When CH10BN3 (No. 141) is calculated with r2SCAN+rVV10, the effective mass of electrons is 4.00 m_e.
We ran r2SCAN+U on MnSnF6 (R-3) and found that its largest spin magnetic moment in an atom-centered sphere is 4.27 Bohr magnetons.
When Ta3Mo (P4/nmm) is calculated with r²SCAN, the average volume per atom is 17.3 Å^3/atom.
We ran HSE on Ag2HgSiS4 (No. 31) and found that its calculated minimum direct energy gap is 1.66 eV, its calculated fundamental gap including spin–orbit effects is 1.65 eV and its calculated lowest direct bandgap including spin-orbit interaction is 1.65 eV.
We ran r²SCAN on Pd2PtSn4 (C2/m) and found that its elastic tensor component C44 is 29.0 GPa, its elastic tensor component C55 is 42.3 GPa, its elastic tensor component C66 is 47.5 GPa, its elastic tensor component C15 is -23.1 GPa, its elastic tensor component C25 is 7.9 GPa and its elastic tensor component C35 is 9.3 GPa.
We ran r²SCAN on Mg2Ir2Si (C2/c) and found that its lightness in the CIE L*a*b* color space is 72, its CIELAB a* is 0.00, its CIELAB b* is -1 and its C* is 1.
When HfPd6Au5 (No. 65) is calculated with r²SCAN, the DOS(E_F) is 0.33 per eV per atom.
We ran r²SCAN on HfZr2Rh4As4 (No. 6) and found that its calculated VBM–CBM gap is 0.00 eV.
We ran r2SCAN+U on Cr7TiO12 (No. 1) and found that its net spin moment is 0.10 μ_B/atom.
When AgSnSb (No. 216) is calculated with r2SCAN+rVV10, the bulk modulus B is 64 GPa.
We ran r²SCAN on Sr4Cu3Au (No. 25) and found that its optical dielectric constant (real part, 633 nm) is -7.0 and its imaginary dielectric function ε_2(633 nm) is 12.
We ran r2SCAN+rVV10 on Sn(SCN)F (No. 62) and found that its ⟨V_Bader⟩(Sn) is 23.1 Å³, its ⟨V_Bader⟩(C) is 11.4 Å³, its ⟨V_Bader⟩(N) is 19.6 Å³, its ⟨V_Bader⟩(S) is 27.7 Å³ and its ⟨V_Bader⟩(F) is 13.6 Å³.
When CsUOBr4 (No. 12) is calculated with HSE, the calculated minimum direct energy gap is 3.17 eV.
We ran r²SCAN on La2ZnAl7 (No. 99) and found that its 3p-projected electron count per Al site in the occupied bands is 2.2 and its Al 3p-band center vs. E_F (occupied states) is -3.43 eV.
We ran r2SCAN+rVV10 on Tl2PdI2Br4 (C2/m) and found that its calculated minimum direct energy gap is 0.82 eV and its calculated fundamental gap including spin–orbit effects is 0.27 eV.
We ran HSE on CaLaAgS3 (Cmcm) and found that its calculated minimum direct energy gap is 2.82 eV and its calculated fundamental gap including spin–orbit effects is 2.63 eV.
We ran r2SCAN+rVV10 on La6Si2Te3Se (No. 12) and found that its elastic tensor component C46 is -10.2 GPa.
We ran r2SCAN+rVV10 on Ba3Sn4Bi4 (Immm) and found that its density ρ is 7.17 g/cm^3.
We ran r2SCAN+rVV10 on LaAuTe2 (Pm) and found that its ⟨V_Bader⟩(La) is 22.9 Å³, its ⟨V_Bader⟩(Au) is 27.4 Å³ and its ⟨V_Bader⟩(Te) is 35.5 Å³.
We ran r2SCAN+rVV10 on FrEuSb (No. 129) and found that its electric field gradient V_zz at Fr is 0.44 ×10²¹ V/m², its η_Q(Fr) is 0.00, its electric field gradient V_zz at Eu is 6.83 ×10²¹ V/m², its η_Q(Eu) is 0.00, its absolute value of eQV_zz/h at the europium nucleus is 149 MHz and its maximum europium nuclear quadrupole resonance (NQR) frequency is 44.7 MHz.
We ran r2SCAN+rVV10 on Cs2NaLi2I5 (No. 12) and found that its conduction-band effective mass along b is 0.32 m_e, its electron effective mass along [100] is 0.34 m_e and its effective mass of electrons along the ab-plane normal is 0.37 m_e.
When ZnFeF5 (No. 2) is calculated with r2SCAN+U, the E above hull is 54 meV/atom and the density ρ is 4.09 g/cm^3.
When Mg2Pt5Sb (No. 55) is calculated with r²SCAN, the ⟨V_Bader⟩(Mg) is 5.0 Å³, the ⟨V_Bader⟩(Pt) is 20.1 Å³ and the ⟨V_Bader⟩(Sb) is 16.9 Å³.
When Sr2Pt4Ge3Si (No. 115) is calculated with r²SCAN, the Pt–Ge nearest-neighbor distance is 2.49 angstrom, the Pt–Si nearest-neighbor distance is 2.49 angstrom and the Sr–Ge nearest-neighbor distance is 3.31 angstrom.